Calculated properties

With HLE16, we obtain for a (001)-oriented surface of Tl2ZnF4 [I4/mmm] (slab thickness = 13.8 Å) a VBM depth below vacuum of 7.44 eV. Calculations on a (100)-oriented surface of K2CaBr4 [C2/m] (slab thickness = 12.2 Å) with DFT-r2SCAN yield a VBM depth below vacuum of 6.43 eV. Calculations on neutral V_Te in a sheet of InSiTe3 (30-atom supercell) with DFT-PBEsol (remark: doubtful) yield a VBM depth below vacuum of 5.21 eV. With DFT-r2SCAN, we obtain for the (11-20) surface of Tl2MnSnCl6 [R-3] (11.1 Å film) (remark: not the ground state) a VBM depth below vacuum of 5.67 eV. With HSE12, we obtain for a (101)-oriented surface of rubidium calcium chloride [P4/mbm] (slab thickness = 6.5 Å) a VBM depth below vacuum of 7.08 eV. With LAK, we obtain for a (11-20)-oriented surface of Al4AsSb3 [P3m1] (slab thickness = 10.6 Å) a VBM depth below vacuum of 5.16 eV. With DFT-HSE06, we obtain for a (010)-oriented surface of SnGe4C [Cm] (slab thickness = 3.8 Å) a VBM depth below vacuum of 4.99 eV. With DFT (LDA), we obtain for a freestanding sheet of InGaSeTe (remark: doubtful) a VBM depth below vacuum of 5.55 eV.